| Compound | Space group | Case | Theory | Remark | Result |
|---|---|---|---|---|---|
| Si (elemental silicon) | - | substitutional Zn complexed with interstitial H, charge 0, spin 1/2, about C1 symmetry, nucleus: Si with 3 Si at 2.32 to 2.36 Å and 1 Zn at 2.37 Å, 4.0 Å from the atom with the most spin | r²SCAN on HSE06 geometries | probably depends on the cell's size | Voronoi spin population of the atom 0.104 electrons |
| 4H-carborundum | - | Si vacancy complexed with interstitial F, 4H polytype, charge -1, spin 1, on the hexagonal site of Si, about Cs symmetry, nucleus: C with 3 Si at 1.81 to 1.83 Å, with the most spin, mean of 3 alike | r²SCAN on HSE06 geometries | - | Voronoi spin population of the atom 0.526 electrons |
| m-hafnium dioxide | - | substitutional Si on the Hf site, charge -1, spin 1/2, about C1 symmetry, nucleus: Hf with 7 O at 2.03 to 2.24 Å, 3.46 Å from the atom with the most spin | HSE | - | Voronoi spin population of the atom 0.009 electrons; p-projected spin magnetization within the atom's PAW sphere 0.001 electrons; d contribution to the site's PAW-sphere spin magnetisation 0.009 electrons |
| β-trisilicon tetranitride | - | nitrogen–silicon divacancy, charge 0, spin 1/2, on the N site with 3 Si at a mean 1.73 Å, about Cs symmetry, nucleus: Si with 4 N at 1.70 to 1.77 Å, 3.41 Å from the atom with the most spin, mean of 2 alike | PBEsol on HSE06 geometries | - | Voronoi spin population of the atom 0.001 electrons |
| alpha-quartz SiO2 | P3221 | B on Si's site next to interstitial H, charge +1, spin 1/2, about C1 symmetry, nucleus: Si with 4 O at 1.60 to 1.65 Å, 3.39 Å from the atom with the most spin | DD-PBE0 on HSE06 geometries | HSE06, which gave the structure, may spread the hole too far | Voronoi spin population of the atom -0.001 electrons |